regular C-C bond with added NH near the interface of SiO2 on the polar faces of 4H-SiC (model 4), 1.1 Å into the 4H-SiC from interface 1, the Si face, (0001), of 4H-SiC against SiO2 by TASK (remark: one site in one model; a lower structure may be missing; the defect moves or rebonds away from this site; its depth differs with its charge; the same calculation in HSE06 missed its lab check) → Fermi level above the 4H-SiC VBM at which charge states +1 and 0 have equal formation energy 0.30 eV